Simulation summary

When Hf2FeCoAl8 [I4/mmm] is calculated with DFT-PBEsol, the density is 6.354 g/cm³, the mean distance to the nearest neighbour is 2.633 Å, the lattice constant a is 4.300 Å, the lattice constant c is 19.44 Å and the mean distance from the Hf site to its 8 nearest neighbours is 2.894 Å. We ran DFT-r2SCAN on Ta2CrFe [Fm-3m] (+2% biaxial strain in the (001) plane) and found that its density is 13.30 g/cm³, its mean distance to the nearest neighbour is 2.671 Å, its shortest distance from Ta to its first shell of neighbours is 2.671 Å, its longest distance from Ta to its first shell of neighbours is 2.671 Å and its strain normal to the (001) plane is -0.998 %.